Simulation summary

bare (0001) face of ruthenium, inhibitor layer of benzotriazole (bound by benzotriazole → C6H5N3*), 1.57 nm² periodic slab model by RPBE//r2SCAN+rVV10 (remark: r2SCAN+rVV10 missed its lab check on layers' densities and losses) => saturation density of molecules, until sites are exhausted or further molecules bind over 2.1 eV more weakly than the first 2.5 molecules per nm²
amorphous HfO2 with 6.7 OH per nm², inhibitor layer of bis(dimethylamino)dimethylsilane (bound by SiMe2(NMe2)2 + H* → SiC4H12N* + C2H7N), 1.19 nm² cell by optB88-vdW//r2SCAN+rVV10 (remark: r2SCAN+rVV10 missed its lab check on layers' densities and losses; one patch of a glass that a learned potential made; sensitive to the site; the full layer is bonded otherwise than a lone molecule) => saturation density of molecules, until sites are exhausted or further molecules bind over 0.6 eV more weakly than the first 1.7 molecules per nm²
bare (110) face of molybdenum, inhibitor layer of hexafluoroacetylacetone (enol) (bound by Hhfac → C5HO2F6* + ½ H2), 1.54 nm² periodic slab model by optB88-vdW//r2SCAN+rVV10 (remark: r2SCAN+rVV10 missed its lab check on layers' densities and losses) => saturation density of molecules, until sites are exhausted or further molecules bind over 2.0 eV more weakly than the first 2.6 molecules per nm²
Si(100)-(2×1), with one H on each dimer atom, inhibitor layer of acetylacetone (enol) (bound by Hacac + H* → C5H7O2* + H2), 1.18 nm² cell by optB88-vdW//r2SCAN+rVV10 (remark: r2SCAN+rVV10 missed its lab check on layers' densities and losses; this layer may not form) => saturation density of molecules, until sites are exhausted or further molecules bind over 0.5 eV more weakly than the first 3.4 molecules per nm²
bare TiN(100) slab, inhibitor layer of isopropanol (bound by iPrOH → C3H7O* + ½ H2), 1.78 nm² periodic slab model by rev-vdW-DF2//r2SCAN+rVV10 (remark: r2SCAN+rVV10 missed its lab check on layers' densities and losses; its electronic state is in doubt) => saturation density of molecules, until sites are exhausted or further molecules bind over 1.0 eV more weakly than the first 5.0 molecules per nm²
β-Si<sub>3</sub>N<sub>4</sub>(0001) surface terminated with 6.0 OH nm⁻² and 6.0 NH nm⁻², inhibitor layer of (dimethylamino)trimethylsilane (bound by SiMe3(NMe2) + H* → SiC3H9* + C2H7N), 1.50 nm² periodic slab model by optB88-vdW//r2SCAN+rVV10 (remark: r2SCAN+rVV10 missed its lab check on layers' densities and losses; the slab has a lower form) => saturation density of molecules, until sites are exhausted or further molecules bind over 0.5 eV more weakly than the first 2.0 molecules per nm²
bare (111) face of copper, inhibitor layer of butyltrihydroxysilane (bound by Si(nBu)(OH)3 → SiC4H11O3* + ½ H2), 1.48 nm² periodic slab model by rev-vdW-DF2//r2SCAN+rVV10 (remark: r2SCAN+rVV10 missed its lab check on layers' densities and losses) => saturation density of molecules, until sites are exhausted or further molecules bind over 0.5 eV more weakly than the first 5.4 molecules per nm²
a-Al<sub>2</sub>O<sub>3</sub> with an OH site density of 7.2 sites/nm², inhibitor layer of (diethylamino)trimethylsilane (bound by SiMe3(NEt2) + H* → SiC3H9* + C4H11N), 1.11 nm² periodic slab model by optB88-vdW//r2SCAN+rVV10 (remark: r2SCAN+rVV10 missed its lab check on layers' densities and losses; one patch of a glass that a learned potential made; the slab has a lower form; this layer may not form) => saturation density of molecules, until sites are exhausted or further molecules bind over 0.5 eV more weakly than the first 2.7 molecules per nm²
bare C54-TiSi2(001), inhibitor layer of aniline (bound by aniline → C6H6N* + H*), 1.57 nm² cell by RPBE//r2SCAN+rVV10 (remark: r2SCAN+rVV10 missed its lab check on layers' densities and losses; the full layer is bonded otherwise than a lone molecule; the slab has a lower form) => saturation density of molecules, until sites are exhausted or further molecules bind over 1.0 eV more weakly than the first 3.8 molecules per nm²
a-SiO<sub>2</sub> with an OH site density of 4.1 sites/nm², inhibitor layer of 1,2,4-triazole (bound by triazole + OH* → C2H2N3* + H2O), 1.45 nm² periodic slab model by HSE06-D3(BJ)//r2SCAN+rVV10 (remark: r2SCAN+rVV10 missed its lab check on layers' densities and losses; one patch of a glass that a learned potential made; the full layer is unfavourable at 200 °C and 100 Pa; the slab has a lower form; this layer may not form) => saturation density of molecules, until sites are exhausted or further molecules bind over 0.7 eV more weakly than the first 3.4 molecules per nm²
model Ru native oxide: disordered RuO<sub>2</sub> overlayer on Ru(0001), 3.8 OH per nm², inhibitor layer of acetic acid (bound by AcOH + OH* → C2H3O2* + H2O), 1.57 nm² periodic slab model by r2SCAN+rVV10 (remark: this method missed its lab check on layers' densities and losses; one patch of a glass that a learned potential made; sensitive to the site) => saturation density of molecules, until sites are exhausted or further molecules bind over 1.6 eV more weakly than the first 3.8 molecules per nm²
bare (111) face of platinum, inhibitor layer of acetic acid (bound by AcOH → C2H3O2* + ½ H2), 1.67 nm² periodic slab model by RPBE//r2SCAN+rVV10 (remark: r2SCAN+rVV10 missed its lab check on layers' densities and losses) => saturation density of molecules, until sites are exhausted or further molecules bind over 0.5 eV more weakly than the first 6.0 molecules per nm²
m-ZrO<sub>2</sub>(-111) hydroxylated with 4.5 bridging OH nm⁻², inhibitor layer of trimethoxy(propyl)silane (bound by Si(nPr)(OMe)3 + H* → SiC5H13O2* + CH4O), 1.33 nm² periodic slab model by ωB97M-V//r2SCAN+rVV10 (remark: r2SCAN+rVV10 missed its lab check on layers' densities and losses; sensitive to the site) => saturation density of molecules, until sites are exhausted or further molecules bind over 1.0 eV more weakly than the first 2.3 molecules per nm²
amorphous MoO<sub>3</sub> slab with a surface OH density of 4.1 per nm², modeling the native oxide on molybdenum, inhibitor layer of butanethiol (bound by BuSH + OH* → C4H9S* + H2O), 1.46 nm² periodic slab model by r2SCAN+rVV10 (remark: this method missed its lab check on layers' densities and losses; one patch of a glass that a learned potential made; the full layer is unfavourable at 200 °C and 100 Pa; this layer may not form) => saturation density of molecules, until sites are exhausted or further molecules bind over 0.5 eV more weakly than the first 4.1 molecules per nm²
bare (111) face of iridium, inhibitor layer of aniline (bound by aniline → aniline*), 1.59 nm² periodic slab model by rev-vdW-DF2//r2SCAN+rVV10 (remark: r2SCAN+rVV10 missed its lab check on layers' densities and losses; one more molecule would fit) => saturation density of molecules, until sites are exhausted or further molecules bind over 1.1 eV more weakly than the first 1.3 molecules per nm²
hydroxyl-covered hexagonal La<sub>2</sub>O<sub>3</sub>(0001) (OH coverage 10.0 nm⁻²), inhibitor layer of (dimethylamino)trimethylsilane (bound by SiMe3(NMe2) + H* → SiC3H9* + C2H7N), 1.20 nm² periodic slab model by ωB97M-V//r2SCAN+rVV10 (remark: r2SCAN+rVV10 missed its lab check on layers' densities and losses; the slab has a lower form; this layer may not form) => saturation density of molecules, until sites are exhausted or further molecules bind over 0.5 eV more weakly than the first 2.5 molecules per nm²
bare W(110), inhibitor layer of acetylacetone (enol) (bound by Hacac → C5H7O2* + ½ H2), 1.48 nm² cell by r2SCAN+rVV10 (remark: this method missed its lab check on layers' densities and losses; this form may be reached only by further steps) => saturation density of molecules, until sites are exhausted or further molecules bind over 2.0 eV more weakly than the first 2.7 molecules per nm²
amorphous WO<sub>3</sub>, OH coverage 4.1 nm⁻² (native WOx model), inhibitor layer of butanethiol (bound by BuSH + OH* → C4H9S* + H2O), 1.46 nm² periodic slab model by HSE06-D3(BJ)//r2SCAN+rVV10 (remark: r2SCAN+rVV10 missed its lab check on layers' densities and losses; one patch of a glass that a learned potential made; the full layer is unfavourable at 200 °C and 100 Pa; this layer may not form) => saturation density of molecules, until sites are exhausted or further molecules bind over 0.5 eV more weakly than the first 2.7 molecules per nm²